DFT results

HfZrC2 (P4/mmm) was studied in GGA-PBE, where its lowest optical phonon at the zone centre (negative if imaginary) equals 178.5 cm⁻¹.
Within GGA-PBEsol, Cd₂SSe (P3m1, No. 156) ((112̄0)-plane biaxial strain: -1.5%) is found to have a lowest optical phonon at the zone centre (negative if imaginary) of 33.90 cm⁻¹.
SiO₂ (P6₃22, No. 182) (under an applied pressure of 8 GPa) was studied in Tersoff (force field), where its lowest optical phonon at the zone centre (negative if imaginary) equals -234.0 cm⁻¹.
WPt (P4/mmm) was studied in PET-OMat-S (machine-learned potential), where its lowest optical phonon at the zone centre (negative if imaginary) equals 100.5 cm⁻¹.
BaCaTi₂O₆ (P4/mmm, No. 123) was studied in rigid-ion Morse (force field), where its lowest optical phonon at the zone centre (negative if imaginary) equals 101.5 cm⁻¹.
TiAl2 (Cmmm) (-3.6% biaxial strain in the (001) plane, other dimensions held) was studied in EAM (force field), where its lowest optical phonon at the zone centre (negative if imaginary) equals 236.2 cm⁻¹.
Within MACE-MPA-0 (machine-learned potential), In₃Ga₂AlN₆ (Cm, No. 8) is found to have a lowest optical phonon at the zone centre (negative if imaginary) of 82.52 cm⁻¹.
Within LAK, an isolated sheet of ZrS₂ is found to have a lowest optical phonon at the zone centre (negative if imaginary) of 152.0 cm⁻¹.